Computed values

1. N diffusion along the coincidence interface of Ru(0001) with N-terminated TiN(111), 16:13 coincidence cell, rotation angle 13.9°, TiN strained by 0.3% and 0.3%: RPBE (remark: the same calculation in r2SCAN missed its lab check; an idealized interface; some host atoms leave their sites in the lowest form) interstitial N migration energy along [2-1-10] 1.58 eV, interstitial N migration energy along [01-10] 1.58 eV
2. N diffusion along the Σ5 (210)[001] symmetric tilt grain boundary in fcc Cu: RPBE (remark: the same calculation in r2SCAN missed its lab check) interstitial N migration energy along [001] 0.39 eV, interstitial N migration energy along [1-20] 0.63 eV
3. N diffusion along the Mo(110)/Ti-terminated TiN(111) coincidence interface, 14:13 coincidence cell, rotation angle 0.8°, TiN strained by 0.2% and -2.7%: r2SCAN (remark: this method missed its lab check; an idealized interface) interstitial N migration energy along [-111] 2.24 eV, interstitial N migration energy along [1-12] 2.24 eV
4. N diffusion in bulk fcc Ag: r2SCAN (remark: this method missed its lab check) migration energy of the N interstitial 0.63 eV